Calculated properties

Calculations on gaseous CBr2I2⁺ (doublet, rearranged, cation of: dibromodiiodomethane) with ωB97X-D3(BJ) yield a zero-point energy of 0.188 eV, a lowest harmonic wavenumber of 97 cm-1 and a highest harmonic wavenumber of 782 cm-1.
With ωB97X-D3(BJ), we obtain for gaseous W(NtBu)2(NMe2) (name: bis(tert-butylimido)(dimethylamido)tungsten) a zero-point energy of 9.179 eV.
Calculations on gaseous ZrFCl⁻ (doublet, anion of: chlorofluorozirconium) with ωB97X-D3(BJ) (remark: a ground state's spin is unsure) yield a zero-point energy of 0.055 eV.
With ωB97X-D3(BJ), we obtain for gaseous PdO(OH)⁺ (triplet, cation of: hydroxooxopalladium) a zero-point energy of 0.338 eV.
Calculations on gaseous Ag(C2H4) (name: (ethylene)silver) with ωB97X-D3(BJ) yield a zero-point energy of 1.424 eV, a lowest harmonic wavenumber of 74 cm-1 and a highest harmonic wavenumber of 3263 cm-1.
Calculations on gaseous LaH(vinyl)2⁺ (doublet, rearranged, cation of: hydridodivinyllanthanum) with ωB97X-D3(BJ) yield a zero-point energy of 2.477 eV.
With ωB97X-D3(BJ), we obtain for gaseous GaH (name: gallium monohydride) a zero-point energy of 0.101 eV and a harmonic wavenumber of 1636 cm-1.
With ωB97X-D3(BJ), we obtain for gaseous MoCl5(NHMe2)⁺ (singlet, cation of: pentachloro(dimethylamine)molybdenum) (remark: a ground state's spin is unsure) a zero-point energy of 2.870 eV.
Calculations on gaseous pyrimidine with ωB97X-D3(BJ) yield a zero-point energy of 2.118 eV.
Calculations on gaseous MoCl5(OMe2)⁻ (triplet, anion of: pentachloro(dimethyl ether)molybdenum) with ωB97X-D3(BJ) yield a zero-point energy of 2.428 eV.
Calculations on gaseous RhBr2⁺ (triplet, cation of: rhodium dibromide) with ωB97X-D3(BJ) (remark: a ground state's spin is unsure) yield a zero-point energy of 0.049 eV.
With ωB97X-D3(BJ), we obtain for gaseous TiOI2⁻ (doublet, anion of: diiodooxotitanium) a zero-point energy of 0.113 eV.